DFT results

With ωB97M-V//ωB97X-D3(BJ), we obtain for the gas-phase dissociation Sn(OH)(Me-amd)⁻ (rearranged) → Sn(OH)⁻ + Me-amd (Me-amd: N,N'-dimethylacetamidinato) (remark: not checked against measurements) an energy change on dissociation at 0 K of 2.90 eV.
Calculations on yttrium-doped wurtzite Al0.75Sc0.25N (8.33% of cation sites) (unstressed, disorder represented by a single Al32Sc12Y4N48 quasirandom cell) with r2SCAN+rVV10 yield a mean basal-plane Born effective charge of N (⊥ c) of -2.77 e and a mean Z*_33 of N (3 ∥ c) of -2.93 e.
With r2SCAN+rVV10, we obtain for a surface Si atom (bonded to 4 O; 2.3 Å below the surface's top heavy atom; one of 4 alike) of (101) surface of α-cristobalite SiO2 with a single-silanol density of 4.9 nm⁻² a shortest Si–O bond length of 1.61 Å and a longest Si–O bond length of 1.62 Å.
Calculations on nitrogen incorporated in place of oxygen in an amorphous oxide of In, Ga and Zn in the atomic ratio 4:2:3 (O site originally coordinated by Ga (1.80 Å), Zn (1.89 Å) and In (2.14 Å)) with hybrid DFT (HSE06) (remark: a learned potential made the glass; not checked against measurements, and a related check on crystals missed; a single hole may be bound too weakly; one site in one model) yield an effective correlation energy U of -0.34 eV.
Calculations on wurtzite GaN with Sc on 41.7% of the cation sites ((0001) film at -3% biaxial strain, one quasi-random Ga28Sc20N48 cell) with r2SCAN+rVV10 yield a density of 5.025 g/cm^3, an effective polar phonon frequency perpendicular to the c axis of 561 cm⁻¹ and an effective frequency of polar phonons polarized along c of 512 cm⁻¹.
Calculations on a free pair of neutral oxygen and platinum atoms (lowest state found, repulsive part of V(R), classical collision of moving O with stationary Pt, lab-frame projectile energy) with scalar-relativistic r2SCAN (remark: not checked against measurements) yield a S_n(E = 108 eV) of 43.2 eV Å², a S_n(E = 325 eV) of 81.4 eV Å², a S_n(E = 1082 eV) of 145 eV Å² and a S_n(E = 3246 eV) of 212 eV Å².
With HSE06-D3//r2SCAN+rVV10, we obtain for SiH4 over fluorinated rutile GeO2(110) bearing F at 5.6 nm⁻² in terminal and 5.6 nm⁻² in bridging sites (molecular adsorption, coverage 0.93 nm⁻²) (remark: not checked against measurements; depends on the slab's thickness) an adsorption energy E_ads (negative = exothermic) of -0.23 eV.
Calculations on an In atom (neighbours O at 2.08, 2.10, 2.27 and 2.46 Å; H at 2.19 Å; nearest metal Ga at 2.67 Å; 1.89 Å from the defect) at an O vacancy holding one H (charge 0; as H on metal; the missing O was bonded to 1 In and 2 Ga; nearest metals In at 1.9 Å, Ga at 2.0 Å, Ga at 2.3 Å, Ga at 3.2 Å and Ga at 3.6 Å) in amorphous indium-gallium oxide (1:5 In:Ga) with HSE06 on r2SCAN geometries (remark: a learned potential made the glass; this form is never the stable one in HSE06) yield a s-orbital spin population in the atom's PAW sphere of 0.094 electrons, a p component of the local spin magnetization in the PAW sphere of 0.067 electrons and a d-projected spin population within the atomic PAW sphere of 0.013 electrons.
Calculations on dissociative electron attachment to gas-phase Sn(OH)3 producing Sn(OH)2⁻ and OH with B2GP-PLYP-D3(BJ)//ωB97X-D3(BJ) (remark: not checked against measurements) yield a thermodynamic threshold (T = 0 K) of 1.22 eV.
Calculations on an isolated slab with 6 metal-atom layers built from bulk ferroelectric Pca21 HfO2 in the (001) orientation (clean slab at +1.5% equibiaxial strain, polar axis along [001], surfaces named for the initial (as-cut) polarization direction) with HSE06 on r2SCAN+rVV10 geometries (remark: not checked against measurements) yield a relative energy of the identically strained bulk counterpart (unstrained monoclinic P21/c bulk taken as zero) of 92.4 meV per cation.
With scalar-relativistic LDA, we obtain for an isolated pair of neutral Mn and In atoms (lowest electronic state found, relative to the separate atoms) (remark: not checked against measurements) an interaction energy at a separation of 1.3 Å of 41.76 eV, an interaction energy at a separation of 1.4 Å of 27.20 eV, an interaction energy at a separation of 1.5 Å of 17.39 eV, an interaction energy at a separation of 1.6 Å of 10.73 eV, an interaction energy at a separation of 1.8 Å of 3.504 eV and an interaction energy at a separation of 2 Å of 0.465 eV.
Calculations on the reaction Al(CH3CH(CH2)CH3)(acac)* → Al(CH3CH(CH2)CH3)* + acac* on Al/Co-terminated CoAl(110) (acac: acetylacetonate) with harmonic transition-state theory on RPBE//rev-vdW-DF2 (remark: the program warned about an electronic state; the saddle has no imaginary mode on a rigid slab; DFT didn't follow the whole path) yield a log10 of the forward rate coefficient in s⁻¹ at 200 °C of 4.6, a log10 of the forward rate coefficient in s⁻¹ at 300 °C of 6.2 and a log10 of the forward rate coefficient in s⁻¹ at 400 °C of 7.3.
Calculations on the aluminum interstitial (Al_i) in C in Fd-3m (charge state -1) with PBEsol (partly with r2SCAN force constants) + T-matrix (remark: not checked against measurements; from a small supercell, whose images affect the defect strongly) yield a resonance frequency for phonon scattering of 9.5 THz.
With LAK on r2SCAN geometries, we obtain for a Ga atom (bonded to 4 O; 3.42 Å from the defect) at interstitial H (charge -1; as H on metal; nearest metals In at 1.8 Å, In at 1.9 Å, Zn at 2.6 Å, Ga at 2.8 Å and In at 3.4 Å) in a-InGaZnO4 (low density, 5.24 g/cc) (remark: such values missed their lab check; a learned potential made the glass; usually not the lowest form at this charge; includes a lasting rearrangement of the glass) a C_Q(⁷¹Ga) of 13.1 MHz.
Calculations on Al–O bond scission of AlO* to Al* + O* over Mo(321) with harmonic transition-state theory on rev-vdW-DF2 (remark: this method missed its lab check on barriers) yield a log10 of the forward rate coefficient in s⁻¹ at 200 °C of 4.9, a log10 of the forward rate coefficient in s⁻¹ at 300 °C of 6.3, a log10 of the forward rate coefficient in s⁻¹ at 400 °C of 7.3 and a base-10 logarithm of the per-site reverse rate constant in s⁻¹ at 300 °C and unit coverages of 7.5.
Calculations on the process MnO3(g) + e⁻ → MnO2(g) + O⁺(g) + 2e⁻ with B2GP-PLYP-D3(BJ)//ωB97X-D3(BJ) (remark: not checked against measurements; the double hybrid and the other functionals disagree; spin-contaminated) yield a thermodynamic threshold (T = 0 K) of 20.04 eV.
Calculations on the TiSi(210) surface reaction CH3Br* → CH3* + Br* (Si-terminated slab, cell edges b < c < a) with RPBE//rev-vdW-DF2 (remark: not checked against measurements) yield a Δ_rE for separately adsorbed species of -0.86 eV.
Calculations on gaseous PO(OH)2 (name: dihydroxooxophosphorus) with ωB97M-V//ωB97X-D3(BJ) yield a contribution of oxygen 2p atomic orbitals to the molecular orbital holding the excess electron in the relaxed anion of 47 %, a contribution of phosphorus 3p atomic orbitals to the molecular orbital holding the excess electron in the relaxed anion of 23 %, a contribution of phosphorus 3s atomic orbitals to the molecular orbital holding the excess electron in the relaxed anion of 17 %, a contribution of hydrogen 1s atomic orbitals to the molecular orbital holding the excess electron in the relaxed anion of 6 %, a share of the attached electron's orbital in the relaxed anion not accounted for by the isolated atoms' occupied shells of 5 % and an RMS radius of the excess-electron orbital in the relaxed anion of 1.7 Å.
With ωB97M-V//PBE0-D3(BJ), we obtain for the gas-phase reaction Rh(allyl)(C2H4)2 + NH3 → Rh(NH2)(C2H4)2 + propene (remark: not checked against measurements; the saddle lies below the separated products; the barrier from the reactants' complex may be much higher) a ΔH^‡ at 298 K for one step, referenced to isolated reactants of 94.1 kJ/mol, an activation Gibbs energy ΔG‡ at 298 K and 1 bar for a single step, with separated reactants as the zero of energy of 141 kJ/mol, an activation Gibbs energy ΔG‡ at 500 K and 1 bar for a single step, with separated reactants as the zero of energy of 174 kJ/mol and an activation Gibbs energy ΔG‡ at 700 K and 1 bar for a single step, with separated reactants as the zero of energy of 206 kJ/mol.
With scalar-relativistic CCSD(T), we obtain for an isolated pair of neutral Ne and V atoms (lowest electronic state found, classical scattering by the repulsive part of the potential, by centre-of-mass energy) (remark: not checked against measurements) a momentum transfer cross-section σ_mt at a collision energy of 100 eV of 2.57 Å², a momentum transfer cross-section σ_mt at a collision energy of 300 eV of 1.36 Å², a momentum transfer cross-section σ_mt at a collision energy of 1000 eV of 0.655 Å² and a momentum transfer cross-section σ_mt at a collision energy of 3000 eV of 0.283 Å².
Calculations on the gas-phase ligand exchange RhCl(CO)2 + Zn(C2H5)2 → Rh(C2H5)(CO)2 + Zn(C2H5)Cl with r2SCAN-D4 on a saddle from the learned potential OrbMol-v2 (remark: not checked against measurements; DFT didn't confirm this saddle) yield an electronic energy of the transition state for step 2 of 2 on the singlet pathway relative to the separated reactants of -167.0 kJ/mol.
Calculations on an O vacancy holding two H in amorphous In-Ga-Zn oxide (In:Ga:Zn = 5:1:3) (Fermi level at the conduction-band minimum, relative to ½O2 and ½H2) with hybrid DFT (HSE06) (remark: a learned potential made the glass; not checked against measurements) yield a std. dev. of formation energy over sites, q = +2 of 0.33 eV and a std. dev. of formation energy over sites, q = 0 of 0.59 eV.
Calculations on a rhenium substitutional on zirconium (ReZr) in monoclinic O2Zr in P2_1/c (spin magnetic moments of 1 and 0 μB in charge states -2 and -3, respectively) with DFT (r2SCAN) (remark: one charge is never the lowest (negative U); the spin is unsure; a lower electronic state was found; the host also self-traps holes; such energies were too low in their lab check) yield an E_em for hole capture at q = -3 (vertical, if radiative) of 3.09 eV.
Calculations on the gas-phase reaction Zr(NEt2)(OMe)3 → ZrH(OMe)3 + EtN=CHMe with PBE0-D3(BJ) (remark: not checked against measurements) yield a reaction enthalpy at 298 K of 176.5 kJ/mol and a reaction entropy ΔS_r (298 K, 1 bar) of 177 J/(mol K).
With B2GP-PLYP-D3(BJ)//ωB97X-D3(BJ), we obtain for the gas-phase dissociative ionization e⁻ + MoO2FCl → MoOFCl⁺ + O + 2 e⁻ (remark: not checked against measurements) a thermodynamic threshold (T = 0 K) of 15.72 eV.
Calculations on bis(cyclopentadienyl)dihydridomolybdenum adsorbed on a full inhibitor layer of bis(dimethylamino)dimethylsilane (bound by SiMe2(NMe2)2 + H* → SiC4H12N* + C2H7N; 1.8 per nm²) on a-Al2O3 (7.2 OH/nm²) (lateral cell area: 1.11 nm²) with HSE06-D3(BJ)//r2SCAN+rVV10 (remark: not checked against measurements; one patch of a glass that a learned potential made; the slab has a lower form) yield an adsorption energy for molecular (undissociated) adsorption, negative if favourable of -0.64 eV.
With RPBE//rev-vdW-DF2, we obtain for the reaction SiF3CH3* → CH3* + SiF3* on Si-terminated CoSi2(111) (remark: not checked against measurements) a Δ_rE for separately adsorbed species of -0.11 eV.
Calculations on monoclinic (P21/c) Hf0.5Zr0.5O2 with Mg on 3.12% of the cation sites and compensating vacancies on 1.56% of the O sites (clamped to the polar phase's (001) plane at -3% biaxial strain, in its own lowest orientation, one quasi-random Zr16Hf15MgO63 cell) with r2SCAN+rVV10 yield a Born effective charge Z* of Mg (average) of 2.26 e, a Born effective charge Z* of Hf (average) of 5.16 e, a Born effective charge Z* of Zr (average) of 5.25 e and a Born effective charge Z* of O (average) of -2.60 e.
Calculations on perovskite-structured CaHfO3 (P21/m film in (001) orientation, strained -1% along both in-plane directions, a ≤ b in the pseudocubic basis) with DFT (LDA) (remark: the same calculation in PBEsol on the r2SCAN+rVV10 structure missed its lab check) yield an optical dielectric constant ε_opt (E ∥ a) of 4.50, an ε_∞ along b of 4.41 and a high-frequency dielectric constant along c of 4.52.
Calculations on the reaction 25 NiSi(s) + Ni(acac)2(g) → 13 Ni2Si(s) + 2 SiO2(s) + 10 SiC(s) + 7 H2(g) (acac: acetylacetonate) with rev-vdW-DF2 (remark: this method missed its lab check, putting depositions too far uphill) yield a reaction energy (electronic) of -10.33 eV, a ΔG_rxn (200 °C, each gas at 1 bar) of -14.33 eV, a ΔG_rxn (300 °C, each gas at 1 bar) of -14.87 eV and a ΔG_rxn (400 °C, each gas at 1 bar) of -15.39 eV.
Calculations on the reaction SiH4(g) → SiH3* + H* (dissociative adsorption) at the two atoms of one dimer (bare Ge and bare Ge) on clean Ge0.875Sn0.125(001)-(2×1) strained to Ge (−1.9%) (2.56 nm² slab cell) with r2SCAN+rVV10 (remark: one random arrangement of the alloy) yield a ZPE contribution to the surface reaction barrier E_a, referenced to the adsorbed reactant of -0.04 eV, a ZPE(TS) − ZPE(separated reactants) of -0.01 eV, a zero-point energy correction to the adsorption energy before reaction of 0.03 eV and a zero-point vibrational contribution to the energy of reaction, with the separated reactants as the zero of energy and the product as the final state of 0.04 eV.
Calculations on Hf0.5Zr0.5O2, non-polar orthorhombic phase (Pbcn), W on 12.5% and compensating vacancies on 6.25% of cation sites (unstressed, disorder represented by a single Zr14Hf12W4O64 quasirandom cell) with r2SCAN+rVV10 (remark: not checked against measurements) yield a minimum pseudocubic lattice parameter of 4.980 Å, an intermediate pseudocubic lattice parameter of 5.114 Å and a longest edge of the pseudocubic cell of 5.414 Å.